Simulation summary

Formula & Space group & Method & Result & expt. \\
\hline
CuGeO3 & P21/c & r²SCAN & crystallographic density D$_x$ 5.99 g/cm³; energy above the lowest-energy combination of other phases 80 meV/atom; crystal binding energy relative to isolated atoms 4.58 eV atom⁻¹ & CuGeO3 (Pmma): density = 5.1 g/cm³ (300 K) \\
rock-salt ZrC & Fm-3m & r²SCAN & crystallographic density D$_x$ 6.56 g/cm³; crystal binding energy relative to isolated atoms 7.65 eV atom⁻¹; DOS at the Fermi level 0.129 per eV per atom & density = 6.51 g/cm³ (cubic, NaCl-type, X-ray density), cohesive energy = 7.875 eV per atom (NaCl type) \\
Ir2ZnSi & P4/mmm & r²SCAN & crystallographic density D$_x$ 14.87 g/cm³; energy above the lowest-energy combination of other phases 45 meV/atom; crystal binding energy relative to isolated atoms 5.59 eV atom⁻¹; DOS at the Fermi level 0.32 per eV per atom & - \\
Li$_2$CeP$_2$ & P-3m1 & r²SCAN & crystallographic density D$_x$ 3.61 g/cm³; energy above the lowest-energy combination of other phases 10 meV/atom; crystal binding energy relative to isolated atoms 3.93 eV atom⁻¹ & density = 3.45 g/cm³ (hexagonal, X-ray density, X-ray diffraction) \\
ScFeGa$_3$ & Pm-3m & r²SCAN & crystallographic density D$_x$ 6.61 g/cm³; energy above the lowest-energy combination of other phases 45 meV/atom; crystal binding energy relative to isolated atoms 3.84 eV atom⁻¹; DOS at the Fermi level 0.40 per eV per atom & - \\
TmZn2 & Imma & r²SCAN & crystallographic density D$_x$ 8.81 g/cm³; energy above the lowest-energy combination of other phases -48 meV/atom; DOS at the Fermi level 0.46 per eV per atom & - \\
Ce2(CN2)N2 & P-3m1 & r²SCAN & crystallographic density D$_x$ 5.47 g/cm³; energy above the lowest-energy combination of other phases -78 meV/atom; crystal binding energy relative to isolated atoms 6.20 eV atom⁻¹ & - \\
CsDy$_5$S$_8$ & C2/m & r2SCAN+rVV10 & crystallographic density D$_x$ 5.33 g/cm³; energy above the lowest-energy combination of other phases 19 meV/atom & - \\